First-principles data

Crystal, Space group, Theory, Formation energy [eV per atom]
Sr2MgCl6 (strontium magnesium chloride), C2/m, PET-MAD-S 1.6+D3(BJ) (machine-learned potential), -2.64